[r2SCAN] Ag₃Cu₂Pd₂ (Cm): unit cell dimension a = 8.893 Å, length of lattice vector b = 3.836 Å, lattice constant c = 6.226 Å, calculated density = 10.48 g/cm3, average distance from each atom to its closest neighbor = 2.720 Å, β angle of the conventional unit cell = 98.16 deg
[r2SCAN] CdZnCu₄Si₂S₄Se₄ (P1): cell volume per atom = 20 Å3/atom
[OFR2] CrTi2NbN4 (Cm), spins up-up-down: magnetic moment per atom = 0.1 μ_B/atom
[DD-r²SCANH] Li₂Si₃O₇ (Pbcm), -1.6% uniaxial deformation along [100]: calculated direct gap E_g,dir = 9.914 eV
[SevenNet-0 (machine-learned potential)] Ti₃Ge₂SiN₈ (R3m): bulk modulus K = 222 GPa
[HSE06] IrFeCaGe₂ (F222), ordered F222 structure: magnetic moment per atom = 0.6 μ_B/atom
[PBEsol] KCsS (Pnma), same cell size and shape as RbKS (remark: doubtful): m_h* (harmonic average over directions) = 1.364 m0
[r2SCAN] SnAg (P6₃/mmc): electronic density of states near the Fermi level (within about 0.2 eV) = 0.352 states/eV per atom, avg. Fermi velocity v_F = 11.89 10⁵ m/s, total energy with respect to the CsCl structure type = -115.2 meV atom⁻¹
[evGW0@r²SCAN] NaZnI3 (C2/m): calculated direct gap E_g,dir = 4.656 eV, median photon energy of the optical transitions = 8.454 eV
[PBEsol+D3] CdIn4P4S (R3m), +2% biaxial strain in the (0001) plane: m_h* (harmonic average over directions) = 0.129 m0
[PBEsol+DMFT] NiPd₃Mn₂ (C2/m), -2.4% uniaxial deformation along [010]: calculated energy gap = 0.0 eV
[LDA] CoCaSb₂ (P4/nmm), pressurized to 8 GPa: cell volume per atom = 19 Å3/atom
[evGW@r²SCAN] Cd₃BeS₂Se₂ (R3m), same cell size and shape as BeZn₃S₂Se₂: calculated direct gap E_g,dir = 2.873 eV
[PBEsol] CaAg2Se4 (I41/a), at 2 GPa: calculated energy gap = 0.0 eV
[r2SCAN] HfV2N3 (P21/m), on the lattice of HfTi2N3: electronic density of states near the Fermi level (within about 0.4 eV) = 0.454 states/eV per atom
[r2SCAN] Ge₆SSe₂Te₃ (C2/m), pressurized to 1.5 GPa: largest Se–ligand distance in the first coordination shell = 2.830 Å, volume change = -2.482 %